First-principles data

AgLi₃Sr₄Te₄F₄ [I-42m] (-1% uniaxial strain along [110]) was studied in DFT-r2SCAN, where its average lateral strain equals 0.272 %.
C12H24MnN6O2S4 [P21/c] was studied in PBEsol+SOC, where its maximum atom-resolved spin moment equals 4.409 Bohr magnetons and its maximum absolute local orbital moment equals 0.002 Bohr magnetons.